Ti4RuCo4Ni (P4/mmm, tetragonal) by WC → near-Fermi-level density of states (DOS, window half-width ≈ 0.2 eV) 0.956 states/eV per atom